Calculations on interstitial H in Bi2S6O21 (P-1) with r2SCAN+rVV10 with HSE06 band edges yield a trap level E_t − E_v (+1/-1) of 3.22 eV and a trap depth E_c − E_t (+1/-1) of 2.80 eV. Calculations on an Al substitutional on Mg in Sr2MgGe2O7 melilite with r2SCAN with HSE06 band edges yield a number of unpaired electrons in the +1 charge state of 0.00, a number of unpaired electrons in the 0 charge state of 1 and a number of unpaired electrons in the -1 charge state of 0.00. With DFT-r2SCAN, we obtain for a (001)-oriented CeErS3 surface (P21/m) (Ce-terminated, with S beneath) a work function of 3.61 eV. With DFT-r2SCAN, we obtain for a (100)-oriented Mg(NO3)3 surface (Cc) (O-terminated, with O and N beneath) a work function of 7.89 eV.